First-principles data

dihafnium nitride (space group P4<sub>2</sub>/mnm, no. 136), biaxially strained by +1.5% in the (001) plane by PBEsol (remark: doubtful) → energy relative to the unstrained cell 8.944 meV/atom
BaSrHf2O6 (space group Imm2), +3.38% shear strain between [100] and [010] by r2SCAN → energy relative to the unstrained cell 4.568 meV/atom, shear stress 3.195 GPa
zirconium titanium nitride ZrTi<sub>6</sub>N<sub>7</sub> (space group C2/m, no. 12), biaxially strained by +1.6% in the (001) plane by PET-OMAD-S (machine-learned potential) → energy relative to the unstrained cell 6.923 meV/atom, mean in-plane stress, positive in tension 7.023 GPa
indium gallium oxide In<sub>3</sub>GaO<sub>6</sub> (space group R3, no. 146), applied [0001]–[11-20] shear of +2.25% by PBE+D3(BJ) → energy relative to the unstrained cell 1.168 meV/atom, shear stress 1.346 GPa
indium aluminum arsenide In<sub>2</sub>Al<sub>3</sub>As<sub>5</sub> (space group R3m, no. 160), (0001)-plane biaxial strain: +3%, cell clamped out of plane by GFN1-xTB (tight binding) → energy relative to the unstrained cell 16.26 meV/atom, mean in-plane stress, positive in tension 3.437 GPa
tetrataenite (NiFe), biaxially strained by +0.5% in the (001) plane by PET-OMat-S (machine-learned potential) → energy relative to the unstrained cell 0.361 meV/atom, mean in-plane stress, positive in tension 1.021 GPa
pyrochlore Y2Hf2O7 (space group Fd-3m), -1% biaxial strain in the (001) plane by MACE-MPA-0+D3(BJ) (machine-learned potential) → energy relative to the unstrained cell 3.115 meV/atom, mean in-plane stress, positive in tension -3.900 GPa
K<sub>10</sub>N<sub>3</sub>I (space group P-6m2, no. 187), ε_[0001] = +3.6%, uniaxial by PBEsol → energy relative to the unstrained cell 3.552 meV/atom, uniaxial stress, positive in tension 0.780 GPa
zirconium titanium niobium nitride ZrTiNb<sub>2</sub>N<sub>4</sub> (space group R3m, no. 160), biaxially strained by -1% in the (0001) plane by r2SCAN (remark: doubtful) → energy relative to the unstrained cell 3.276 meV/atom
In<sub>2</sub>PAs (space group P-4m2, no. 115), biaxially strained by -1% in the (100) plane by LDA → energy relative to the unstrained cell 2.092 meV/atom, mean in-plane stress, positive in tension -1.273 GPa
Ga<sub>3</sub>AlP<sub>3</sub>As (space group R3m, no. 160), biaxially strained by -3% in the (11-20) plane by PET-OMat-S+D3(BJ) (machine-learned potential) → energy relative to the unstrained cell 20.09 meV/atom, mean in-plane stress, positive in tension -5.225 GPa
mercury zinc oxide HgZnO<sub>2</sub> (space group Cmmm, no. 65), ε_[100] = +3.6%, uniaxial by r2SCAN → energy relative to the unstrained cell 3.587 meV/atom, uniaxial stress, positive in tension 2.321 GPa
In<sub>2</sub>GeSiO<sub>7</sub> (space group Cm, no. 8), +1.5% strain along [100], no Poisson relaxation by PBEsol → energy relative to the unstrained cell 1.329 meV/atom, uniaxial stress, positive in tension 2.769 GPa
gallium aluminum arsenide GaAl<sub>2</sub>As<sub>3</sub> (space group P3m1, no. 156), biaxially strained by +1.2% in the (0001) plane by r2SCAN → energy relative to the unstrained cell 3.384 meV/atom, mean in-plane stress, positive in tension 1.988 GPa
Ir<sub>4</sub>CoCu<sub>4</sub>Al<sub>7</sub> intermetallic (space group Cmm2, no. 35), biaxially strained by -2.25% in the (100) plane by MACE-MPA-0 (machine-learned potential) → energy relative to the unstrained cell 14.83 meV/atom, mean in-plane stress, positive in tension -8.020 GPa
Ga2PAs (space group P3m1), -3% biaxial strain in the (0001) plane by LDA → energy relative to the unstrained cell 24.15 meV/atom, mean in-plane stress, positive in tension -6.477 GPa
SiGe (space group R-3m, no. 166), biaxially strained by -2% in the (0001) plane by GFN1-xTB (tight binding) → energy relative to the unstrained cell 10.01 meV/atom, mean in-plane stress, positive in tension -3.577 GPa
potassium palladium carbide K<sub>2</sub>PdC<sub>2</sub> (space group P-3m1, no. 164), ε_[0001] = -1.2%, uniaxial by rSCAN → energy relative to the unstrained cell 3.056 meV/atom, uniaxial stress, positive in tension -3.303 GPa
yttrium scandium indium nitride Y<sub>2</sub>Sc<sub>5</sub>InN<sub>8</sub> (space group Cmmm, no. 65), applied [010]–[001] shear of +1.5% by PBEsol → energy relative to the unstrained cell 1.189 meV/atom, shear stress 2.084 GPa
Zr3N (space group R-3c), -2.25% biaxial strain in the (0001) plane, other dimensions held by LDA (VWN) (remark: doubtful: it includes the strain energy of another functional's geometry) → energy relative to the unstrained cell 2.440 meV/atom
cadmium zinc selenide CdZnSe<sub>2</sub> (space group P-4m2, no. 115), (001)-plane biaxial strain: +3%, cell clamped out of plane by Stillinger-Weber (force field) → energy relative to the unstrained cell 19.24 meV/atom, mean in-plane stress, positive in tension 3.888 GPa
HfZrN2 (space group P4/mmm), -0.8% biaxial strain in the (001) plane by PET-MAD-S 1.6 (machine-learned potential) → energy relative to the unstrained cell 2.719 meV/atom, mean in-plane stress, positive in tension -4.676 GPa
Li<sub>5</sub>PS<sub>4</sub>Cl<sub>2</sub> (space group Amm2, no. 38), biaxially strained by -1% in the (001) plane by PET-OMAD-S (machine-learned potential) → energy relative to the unstrained cell 0.746 meV/atom, mean in-plane stress, positive in tension -0.673 GPa
Sc<sub>2</sub>In intermetallic (space group P6<sub>3</sub>/mmc, no. 194), biaxially strained by -1.2% in the (10-10) plane by PET-OMAD-S (machine-learned potential) → energy relative to the unstrained cell 2.321 meV/atom, mean in-plane stress, positive in tension -1.442 GPa
CoAu2Ag (space group C2/m), +1.6% uniaxial strain along [100], other dimensions held by PET-OMat-S (machine-learned potential) → energy relative to the unstrained cell 2.055 meV/atom, uniaxial stress, positive in tension 2.427 GPa
MgZnGe<sub>2</sub>O<sub>6</sub> (space group R3, no. 146), biaxially strained by +4.5% in the (0001) plane by rigid-ion Morse (force field) → energy relative to the unstrained cell 54.76 meV/atom, mean in-plane stress, positive in tension 18.64 GPa
Sn<sub>2</sub>Si<sub>3</sub>Ge<sub>5</sub> (space group Imm2, no. 44), ε_[010] = +3%, uniaxial by SevenNet-0 (machine-learned potential) → energy relative to the unstrained cell 2.959 meV/atom, uniaxial stress, positive in tension 1.350 GPa
Cu2SSe (space group P3m1), -3% biaxial strain in the (100) plane, other dimensions held by SevenNet-l3i5 (machine-learned potential) → energy relative to the unstrained cell 16.14 meV/atom, mean in-plane stress, positive in tension -4.960 GPa
ZrNb3Si2Ge2 (space group Pmm2), +0.8% biaxial strain in the (001) plane by PBEsol (remark: doubtful) → energy relative to the unstrained cell 2.199 meV/atom
Cu<sub>3</sub>AsSe<sub>4</sub> (space group I-42m, no. 121), +3% strain along [100], no Poisson relaxation by PET-MAD-S 1.6 (machine-learned potential) → energy relative to the unstrained cell 5.389 meV/atom, uniaxial stress, positive in tension 2.573 GPa
HfTiSi2 (space group Pmc21), +4.5% biaxial strain in the (001) plane by PET-OMat-S (machine-learned potential) → energy relative to the unstrained cell 50.04 meV/atom, mean in-plane stress, positive in tension 10.68 GPa
Fe<sub>6</sub>PtNi intermetallic (space group P4/mmm, no. 123), ε_[100] = -1.5%, uniaxial by EAM (force field) → energy relative to the unstrained cell 1.779 meV/atom, uniaxial stress, positive in tension -3.254 GPa